Within r2SCAN+rVV10, (001)-oriented tetragonal P4mm PbTiO$_{3}$ sandwiched between SrO-terminated SrRuO$_{3}$(001) (bottom) and Ir(001) (top), with the electrodes shorted (17 cation planes thick, ending in TiO2, cubic perovskite SrRuO3 and fcc Ir strained to fit the film, abrupt single-domain model, polarized away from the top interface, reached by spontaneous reversal from the opposite polarity, planes counted from the interface that the polarization points away from) (remark: not checked against measurements) is found to have a density of states at the Fermi level in cation plane 13 of 0.19 per eV per cation, a density of states at the Fermi level in cation plane 14 of 0.0037 per eV per cation, a density of states at the Fermi level in cation plane 15 of 0.43 per eV per cation, a density of states at the Fermi level in cation plane 16 of 0.0054 per eV per cation and a density of states at the Fermi level in cation plane 17 of 0.38 per eV per cation. Within r2SCAN meta-GGA, a Ga atom (bonded to 6 O; 3.67 Å from the defect) at interstitial H (charge -1; as a hydroxyl; nearest metals Ga at 2.4 Å, In at 2.7 Å, Ga at 3.0 Å, Ga at 3.3 Å and Ga at 3.4 Å) in amorphous In-Ga-Zn oxide (In:Ga:Zn = 1:4:1) (remark: such values missed their lab check; a learned potential made the glass; metals trap two of the electrons, and in HSE06 such forms are almost never as stable as charge +1; includes a lasting rearrangement of the glass) is found to have a quadrupole coupling C_Q of ⁷¹Ga of 17.7 MHz and a field-gradient asymmetry η of 0.67. Within harmonic transition-state theory on RPBE//rev-vdW-DF2, CHCHCCCHCHC* dissociation into CCHCHCC* and C$_{2}$H$_{2}$* on Ir(100) is found to have a log10 of the forward rate constant in s⁻¹ (200 °C) of -0.9, a log10 of the forward rate constant in s⁻¹ (300 °C) of 1.6, a log10 of the forward rate constant in s⁻¹ (400 °C) of 3.3 and a log10 of the backward rate constant in s⁻¹ (300 °C, per site at unit coverages) of 0.0. the aqueous cleavage of the Si-N bond of Si(NH$_{2}$)$_{2}$(OH)-N(SiH$_{3}$)$_{2}$ (a cluster model of silicon nitride) by the HO$_{2}$⁻ anion with its O-O bond intact (with 3 extra explicit water molecules and 1 M etchant, via an associative route) was studied in B3LYP-D4/C-PCM (remark: this method missed its lab check; ωB97M-V's Si-N barriers are far below those from measured etch rates), where its Gibbs energy rise at 25 °C (between the two points that set ωB97M-V's barrier) equals 57.9 kJ/mol.